K₂CdBr₃Cl (space group Immm) / r2SCAN+rVV10 / conduction-band density-of-states effective mass 0.49 m₀ / effective conduction band density of states (300 K) 8.6e+18 per cm³ / spacing of the two lowest CBs 2.03 eV / m_h 2.1 m₀ / density-of-states mass m_d* for holes 6.3 m₀ / effective density of states in the valence band at room temperature 4e+20 per cm³
Cs₂Tl₃Cl₅ (space group C2/m) / r2SCAN+rVV10 / conduction-band density-of-states effective mass 1.7 m₀ / effective conduction band density of states (300 K) 5.6e+19 per cm³ / spacing of the two lowest CBs 0.32 eV / m_h 3.2 m₀ / density-of-states mass m_d* for holes 6.9 m₀ / effective density of states in the valence band at room temperature 4.5e+20 per cm³
KSO₃Cl (space group Pnma) / DFT-r2SCAN / conduction-band density-of-states effective mass 1.7 m₀ / effective conduction band density of states (300 K) 5.8e+19 per cm³ / spacing of the two lowest CBs 0.11 eV / m_h 11 m₀ / density-of-states mass m_d* for holes 15 m₀ / effective density of states in the valence band at room temperature 1.4e+21 per cm³
CaAl2TiO6 (space group C2/c) / DFT-r2SCAN / conduction-band density-of-states effective mass 14 m₀ / effective conduction band density of states (300 K) 1.3e+21 per cm³ / spacing of the two lowest CBs 0.00 eV / m_h 10 m₀ / density-of-states mass m_d* for holes 12 m₀ / effective density of states in the valence band at room temperature 1e+21 per cm³
La₂SiO₄Te (space group Pbcm) / DFT-r2SCAN / conduction-band density-of-states effective mass 5.1 m₀ / effective conduction band density of states (300 K) 2.9e+20 per cm³ / spacing of the two lowest CBs 0.00 eV / m_h 0.98 m₀ / density-of-states mass m_d* for holes 1.9 m₀ / effective density of states in the valence band at room temperature 6.6e+19 per cm³
Cs2Ba2NpO6 (space group C2/m) / DFT-r2SCAN / conduction-band density-of-states effective mass 11 m₀ / effective conduction band density of states (300 K) 9.6e+20 per cm³ / energy offset of the next same-spin conduction band 0.00 eV / energy distance to the bottom of the conduction band of opposite spin 0.09 eV / density-of-states mass m_d* for holes 23 m₀ / effective density of states in the valence band at room temperature 2.8e+21 per cm³
RbZnSbCl₆ (space group P312) / r2SCAN+rVV10 / conduction-band density-of-states effective mass 1.8 m₀ / effective conduction band density of states (300 K) 5.9e+19 per cm³ / spacing of the two lowest CBs 0.19 eV / m_h 22 m₀ / density-of-states mass m_d* for holes 26 m₀ / effective density of states in the valence band at room temperature 3.3e+21 per cm³
Na₂Hg₂IrO₆ (space group C2/m) / DFT-r2SCAN / conduction-band density-of-states effective mass 13 m₀ / effective conduction band density of states (300 K) 1.1e+21 per cm³ / energy offset of the next same-spin conduction band 0.32 eV / m_h 14 m₀ / density-of-states mass m_d* for holes 14 m₀ / effective density of states in the valence band at room temperature 1.3e+21 per cm³